Simulation summary

According to full matrix elements in PBEsol, on HSE06's bands, Cu2MgSiTe3S in Cm (carriers: electrons) has a full-matrix-element electron mobility of 360 cm²/Vs.